Computed values

* HfGa2/c-BN(001) Schottky junction: r2SCAN with HSE06 band edges (remark: this method failed its lab check) φBn 3.22 eV, φBp 2.56 eV
* La/CdZnTe2(110) Schottky junction: r2SCAN with HSE06 band edges (remark: this method failed a lab check: a barrier's change between two contacts on one III–V crystal; this method failed a lab check: a barrier's change between two nitrides or other such compounds on Si or Ge) φBn 0.03 eV, φBp 1.44 eV
* Nb3Sn/InAs(001) Schottky junction: r2SCAN with HSE06 band edges (remark: this method failed its lab check) φBn -0.33 eV, φBp 0.58 eV
* Pm-3n Nb3Te(110)/R-3m RbErO2(10-14) interface: r2SCAN+rVV10 with HSE06 band edges (remark: this method failed a lab check: a barrier's change between two metals on one substrate; 4f levels left out) φBn 0.47 eV, φBp 4.62 eV
* I4_1/amd YSi2(001) on a P4/nmm LaSF(001) substrate: r2SCAN+rVV10 minimum atom–atom distance between film and substrate 2.81 Å, interfacial dipole shift -0.09 eV
* P-4m2 AlGaAs2(001) [zincblende (100)]/F-43m GaAs(100) heterointerface, lattice match 2: r2SCAN+rVV10 (remark: not checked against measurements) VBM of AlGaAs2 relative to GaAs -0.26 eV, CBM of AlGaAs2 relative to GaAs 0.19 eV [expt.: the interface of GaAs with Ga0.5Al0.5As: valence band offset 210 meV (in size, deduced from two-dimensional hole gas at modulation-doped heterojunction)]
* Pbcn MgTe2O5(010) on a C2/c SrGeO3(11-1) substrate: r2SCAN+rVV10 work of separation W_sep 0.91 J/m², minimum atom–atom distance between film and substrate 1.95 Å, interfacial dipole shift -0.11 eV
* P-42_1c Pd4S(001) on a Pnna GeAsSe(001) substrate: r2SCAN+rVV10 minimum atom–atom distance between film and substrate 2.35 Å, interfacial dipole shift 0.04 eV
* ML WS2/HfN(100) interface: r2SCAN+rVV10 Wad (unrelaxed) 1.163 J/m², interlayer distance 2.831 Å, contact work function 2.268 eV, VL shift on addition of the two-dimensional layer 1.877 eV
* P4_2/mnm ZnF2(101)/Fm-3m Li2O(111) heterointerface: r2SCAN+rVV10 with HSE06 band edges VBM of ZnF2 relative to Li2O -2.72 eV, CBM of ZnF2 relative to Li2O -3.23 eV
* Fm-3m Al(111) on a P6/mmm LaCu2(0001) substrate: r2SCAN+rVV10 work of separation W_sep 2.63 J/m², minimum atom–atom distance between film and substrate 2.38 Å, work function of Al minus that of LaCu2 -0.22 eV
* GaN channel with an a-Pr0.8Be0.2O0.85N0.37 dielectric: r2SCAN with hybrid band edges (remark: a learned potential made the glass; 4f levels left out) VBM of GaN relative to Pr0.8Be0.2O0.85N0.37 -0.606 eV
* amorphous SiO2/predominantly crystalline HfO2 with an oxide layer of 75% dysprosium and 25% thallium: r2SCAN meta-GGA (remark: a learned potential made the glass) change in threshold voltage -0.504 V, thickness added by the inserted layer 2.560 Å, E_form per cation w.r.t. crystalline oxide -0.243 eV
* P-4m2 InGaSb2(112) [zincblende (110)]/F-43m AlSb(110) heterointerface: r2SCAN+rVV10 with HSE06 band edges (remark: not checked against measurements) VBM of InGaSb2 relative to AlSb 0.60 eV, CBM of InGaSb2 relative to AlSb -0.84 eV
* Cr3Si/Si(110) Schottky junction, with interfacial Te: r2SCAN with HSE06 band edges (remark: this method failed its lab check) φBn 0.28 eV, φBp 0.84 eV
* Pb3Nb deposited on a-Al2O3: r2SCAN meta-GGA (remark: a learned potential made the glass; this method failed a lab check: effective work function on HfO₂) metal gate effective work function 3.953 eV